Computed values

MnNi4 intermetallic in I4/mmm | PET-OMat-S (machine-learned potential) | elastic constant C44: 133.1 GPa | Poisson's ratio (Hill average): 0.184 | longitudinal speed of sound in a polycrystal: 5.213 km/s | transverse speed of sound in a polycrystal: 3.243 km/s | elastic Debye temperature: 481.6 K
VSSe in P3m1 | PET-OMat-S (machine-learned potential) (remark: doubtful: it includes the strain energy of another functional's geometry) | formation energy: -0.76 eV/atom
sodium lutetium oxide NaLuO2 in I41/amd | MACE-MPA-0 (machine-learned potential) | shear modulus (Hill average): 65.84 GPa | Young's modulus (Hill average): 162.3 GPa | elastic constant C11: 222.7 GPa | elastic constant C12: 99.33 GPa | elastic constant C13: 57.64 GPa | elastic constant C33: 110.6 GPa
Ag in Fm-3m, (111) surface, 7.2 Å film | RPBE | work function: 4.25 eV [experimental value: work function 4.42 eV (single crystal, (111) face)]
potassium sodium chloride K4NaCl5 in I4/m, (001) surface plane, thickness t = 9.2 Å | HSE06@PBE | electron affinity: 1.04 eV
(0001) ilmenite-type TiMgO3 surface, thickness t = 4.7 Å | DFT-r2SCAN | electron affinity: 1.73 eV
tin germanide SnGe2 in P3m1 | DFT-PBE | lattice constant a: 4.290 Å | lattice constant c: 10.52 Å
(001) perovskite MgGeO3 surface in Pnma, thickness t = 5.0 Å | DFT-PBEsol | surface energy: 1.28 J/m2
barium zirconium niobium oxide Ba2ZrNbO6 in Fm-3m, neutral vacancy on the Ba sublattice (VBa), 30 atoms/cell | DFT-PBE | density of states within about 0.4 eV of the Fermi level: 0.136 states/eV per atom
W2Mo3S3Se7 in Cm, neutral W vacancy (next to 3 S and 3 Se), 30-atom cell, from the pure elements | PET-OMat-S+D3(BJ) (machine-learned potential) | formation energy: 5.18 eV
hafnium silicide HfSi, (100) film, thickness ≈ 14 Å, Pd substituted for the outermost Hf | DFT-PBE | work function: 4.71 eV
SnSi2Ge3 in I-4m2, In incorporated on the Sn sublattice (InSn), 1 out of 5 | DFT-PBE | lattice constant a: 4.069 Å | lattice constant c: 17.70 Å | mean distance from the doped site to its 4 nearest neighbours: 2.615 Å | change in volume per atom: -0.028 %